Calculated properties

DFT-PBE gives Ti₂NbCo₂Al₃ (Pmm2, no. 25) (-1.2% uniaxial deformation along [100]) an electronic density of states near the Fermi level (within about 0.2 eV) of 0.882 states/eV per atom, a spin polarization near EF of 13.24 %, a max. atomic spin moment ms of 0.674 μB, an elastic strain energy of 0.871 meV atom⁻¹ and an axial stress under uniaxial loading (tensile positive) of -1.324 GPa.

DFT (LDA) predicts that LiErSe₂ (R-3m, no. 166) (-1.2% equibiaxial strain in (0001)) (remark: doubtful) has an electronic density of states near the Fermi level (within about 0.2 eV) of 3.938 states/eV per atom and a spin polarization near EF of -95.95 %.

DFT-PBEsol predicts that CuNiSeTe (R3m, no. 160) has an electronic density of states near the Fermi level (within about 0.2 eV) of 0.611 states/eV per atom and an average Fermi velocity of 5.524 10⁵ m/s.

DFT (LDA) gives Ti2AlN (P63/mmc) (-0.5% biaxial strain in the (10-10) plane) an electronic density of states near the Fermi level (within about 0.2 eV) of 0.454 states/eV per atom.

DFT-PBE gives Co₂Ni₂GeSi (P-6m2, no. 187) an electronic density of states near the Fermi level (within about 0.2 eV) of 0.703 states/eV per atom, a spin polarization near EF of -17.79 % and a max. atomic spin moment ms of 0.349 μB.

DFT (r2SCAN) predicts that PtNi₃GeSi₃ (Pm, no. 6) has an electronic density of states near the Fermi level (within about 0.2 eV) of 0.292 states/eV per atom.

PW91 predicts that Pd has an electronic density of states near the Fermi level (within about 0.2 eV) of 2.095 states/eV per atom and an average Fermi velocity of 2.970 10⁵ m/s.

DFT-PBEsol gives Ag₂Ga₂SeTe₃ (Pmm2, no. 25) (P = 4.5 GPa) an electronic density of states near the Fermi level (within about 0.2 eV) of 0.421 states/eV per atom.